Computed values

L1₂ Al3Sc Σ11 (113)[1-10] symmetric tilt grain boundary with Co replacing Al, 1.81 solute atoms per nm² by DFT-r2SCAN (remark: the solute's site lies off the boundary plane) -> minimum Co–Al separation 2.59 Å, minimum Co–Sc separation 2.84 Å, Bader charge on the cobalt solute -1.02 e, extra boundary-normal displacement of the grains compared with the clean boundary (positive = expansion) -0.08 Å
CoAl (Pm-3m), in shear on (110) along [001], other stresses relaxed by DFT-r2SCAN (remark: run without spin, though a magnetic state lies lower at the highest stress) -> minimum Co–Al distance at maximum stress among atoms that are neighbors in the unstrained crystal 2.3 Å, longest Co-Al distance at maximum stress among pairs that are neighbours in the undeformed lattice 2.90 Å, shortest interatomic distance d(Co–Co) at the highest stress for pairs that were neighbours before straining 2.78 Å, longest Co–Co bond length at peak stress (bonds as defined in the unstrained crystal) 2.97 Å, shortest interatomic distance d(Al–Al) at the highest stress for pairs that were neighbours before straining 2.78 Å, longest Al–Al bond length at peak stress (bonds as defined in the unstrained crystal) 2.97 Å